First-principles data

With PBEsol, we obtain for Heusler Ag2LiSn a density of 8.07 g/cm³, a decomposition energy (negative if stable) of -22 meV/atom and a density of states at the Fermi level of 0.23 per eV per atom. With HSE06, we obtain for I2Sc2Si [R-3m] a computed minimum direct energy gap of 1.09 eV.